Crystal & Symmetry & System & Method & Remark & Result \\
\hline
BN & - & PKA on the N sublattice, hexagonal BN structure, atom with 3 B neighbours, 192 atoms at 0 K, lattice from r2SCAN+rVV10, recoil direction [0.76 -1 0.24 -0.22] (24° from a bond), passing 0.6 Å from the B atom 1.3 Å along the path, one run with a 32.6 eV recoil & r2SCAN molecular dynamics & - & recoil atom displacement after 2.66 fs 0.53 Å; recoil atom displacement after 3.76 fs 0.70 Å; recoil atom displacement after 5.73 fs 0.92 Å; recoil atom displacement after 8.14 fs 1.14 Å; recoil atom displacement after 11.53 fs 1.41 Å; recoil atom displacement after 18.23 fs 1.84 Å \\
Si2N2O & - & recoiling Si atom, sinoite structure, axes c < b < a, bonded to 3 N and 1 O, 200-atom cell at 0 K, kicked about 3° off [100], 59° from pointing at a bonded neighbour, on a line that passes 1.5 Å from the N atom 0.9 Å ahead, one trajectory after a recoil of 51.4 eV & r2SCAN molecular dynamics & - & recoil atom displacement after 3.6 fs 0.66 Å; recoil atom displacement after 4.82 fs 0.88 Å; recoil atom displacement after 7.33 fs 1.32 Å; recoil atom displacement after 11.23 fs 1.98 Å; recoil atom displacement after 16.76 fs 2.85 Å; recoil atom displacement after 24.16 fs 3.94 Å \\
AlF3 & - & recoiling F atom, α-AlF3 structure, bonded to 2 Al, 176-atom cell at 0 K, kicked about 3° off [0001], 54° from pointing at a bonded neighbour, on a line that passes 0.8 Å from the F atom 4.1 Å ahead, one trajectory after a recoil of 15.7 eV & r2SCAN molecular dynamics & - & recoil atom displacement after 31.26 fs 2.48 Å; recoil atom displacement after 46.49 fs 2.87 Å; recoil atom displacement after 69.68 fs 2.83 Å; recoil atom displacement after 103.62 fs 2.85 Å; recoil atom displacement after 152.16 fs 2.83 Å \\
SiC & P6$_3$mc & PKA on the Si sublattice, 4H stacking, 192-atom box at 0 K, single recoil event with 42.8 eV transferred to an atom bound to 4 carbon atoms on one of the crystallographically distinct sites, knock-on direction tilted about 3° from [000$\bar{1}$] and 68° from aiming at a bonded neighbour, with the C atom 3.1 Å ahead lying 0.2 Å off the recoil line & r2SCAN molecular dynamics & - & recoil atom displacement after 37.72 fs 1.87 Å; recoil atom displacement after 54.44 fs 1.05 Å; recoil atom displacement after 81.97 fs 0.19 Å; recoil atom displacement after 122.39 fs 0.24 Å; recoil atom displacement after 185.06 fs 0.14 Å; recoil atom displacement after 275.85 fs 0.28 Å \\
GaN & P6$_3$mc & PKA on the N sublattice, WZ, PKA coordinated by 4 Ga, 192 atoms, 0 K, [0.45 -1 0.55 0.56] recoil, 32° to a PKA→bonded neighbor vector, impact parameter b = 1.0 Å for Ga 1.6 Å downrange, single run, E$_{PKA}$ = 15.7 eV & r2SCAN molecular dynamics & - & recoil atom displacement after 26.14 fs 1.90 Å; recoil atom displacement after 39.17 fs 2.14 Å; recoil atom displacement after 59.54 fs 2.20 Å; recoil atom displacement after 87.34 fs 1.97 Å; recoil atom displacement after 131.26 fs 2.30 Å; recoil atom displacement after 197.24 fs 2.19 Å \\
InGaAs$_2$ & - & PKA on the In sublattice, CuAu-ordered ZB, knock-on atom with 4 As neighbours, 144-atom box at 0 K, recoil direction [1 0.68 -0.52], 62° off the nearest bond, undeflected path passing 1.3 Å from the As atom 4.7 Å ahead, single 10.9 eV recoil run & r2SCAN molecular dynamics & - & recoil atom displacement after 75.52 fs 2.66 Å; recoil atom displacement after 116.37 fs 3.33 Å; recoil atom displacement after 168.87 fs 3.78 Å; recoil atom displacement after 251.37 fs 4.18 Å; recoil atom displacement after 371.37 fs 4.43 Å; recoil atom displacement after 558.87 fs 5.18 Å \\
Sb$_2$Te$_3$ & - & PKA on the Te sublattice, tetradymite-type host, struck atom bonded to 6 Sb, 140-atom supercell, 0 K, lattice from r2SCAN+rVV10, kick about 3° from [10$\bar{1}$0], 36° from a neighbour bond, straight-line path 1.9 Å from the Sb atom 2.6 Å ahead, one MD trajectory after a 10.9 eV recoil & r2SCAN molecular dynamics & - & recoil atom displacement after 7.97 fs 0.32 Å; recoil atom displacement after 10.77 fs 0.43 Å; recoil atom displacement after 16.45 fs 0.66 Å; recoil atom displacement after 25.37 fs 0.99 Å; recoil atom displacement after 35.23 fs 1.32 Å; recoil atom displacement after 55.64 fs 1.84 Å \\
InGaZnO$_4$ & - & PKA on the O sublattice, layered, Ga/Zn ordering, b < a < c, PKA with 1 Ga and 3 In nearest neighbours, 182 atoms at 0 K, fired in the [1 -0.25 -0.31] direction, 65° from the closest bond, track passing 0.7 Å from the O atom 4.5 Å ahead, one simulation of a 13.1 eV kick & r2SCAN molecular dynamics & may be off, as a trajectory didn't conserve energy well & recoil atom displacement after 314.15 fs 3.72 Å \\
HfO$_2$ & - & PKA on the O sublattice, baddeleyite, monoclinic angle β = 99°, a < b < c, 3 Hf nearest neighbours, 192-atom box at 0 K, PKA kicked along [1 -0.98 0.34], 17° off the direction to a bonded neighbour, path passing 0.6 Å from the Hf atom 2.0 Å in front, single trajectory with a 42.8 eV PKA & r2SCAN molecular dynamics & the pseudopotentials are a few % off in the closest collision & recoil atom displacement after 2.48 fs 0.55 Å; recoil atom displacement after 4 fs 0.84 Å; recoil atom displacement after 5.71 fs 1.03 Å; recoil atom displacement after 8.58 fs 1.07 Å; recoil atom displacement after 12.23 fs 1.28 Å; recoil atom displacement after 18.44 fs 2.03 Å \\
AlSb & F$\bar{4}$3m & PKA on the Al sublattice, 144-atom simulation box at 0 K, one trajectory at recoil energy 11.9 eV, 4 bonded Sb neighbours, knock-on direction tilted approx. 3° from [110] and 38° from the direction towards one of them, Al atom 4.4 Å forward along the recoil axis and 0.2 Å off it & r2SCAN molecular dynamics & - & recoil atom displacement after 36.68 fs 2.59 Å; recoil atom displacement after 54.65 fs 3.61 Å; recoil atom displacement after 82.2 fs 4.73 Å; recoil atom displacement after 123.82 fs 6.00 Å; recoil atom displacement after 182.05 fs 5.86 Å; recoil atom displacement after 269.7 fs 6.51 Å \\
InP & F-43m & recoiling P atom, bonded to 4 In, 144-atom cell at 0 K, kicked along [-0.08 -1 -0.75], 33° from pointing at a bonded neighbour, on a line that passes 0.7 Å from the P atom 4.1 Å ahead, one trajectory after a recoil of 15.7 eV & r2SCAN molecular dynamics & - & recoil atom displacement after 3.42 fs 0.34 Å; recoil atom displacement after 5.77 fs 0.56 Å; recoil atom displacement after 8.23 fs 0.78 Å; recoil atom displacement after 12.41 fs 1.10 Å; recoil atom displacement after 17.25 fs 1.40 Å; recoil atom displacement after 26.49 fs 1.93 Å \\
Al$_2$O$_3$ & - & PKA on the Al sublattice, structure: corundum, PKA coordination: 6 O, cell: 190 atoms, temperature: 0 K, recoil angle to [000$\bar{1}$]: ~3°, angle from head-on to a bonded neighbor: 61°, impact parameter: 0.2 Å (Al atom 3.8 Å ahead), recoil energy: 15.7 eV, one trajectory & r2SCAN molecular dynamics & - & recoil atom displacement after 3.19 fs 0.33 Å; recoil atom displacement after 5.31 fs 0.55 Å; recoil atom displacement after 7.48 fs 0.76 Å; recoil atom displacement after 10.9 fs 1.07 Å; recoil atom displacement after 15.78 fs 1.50 Å; recoil atom displacement after 23.73 fs 2.09 Å \\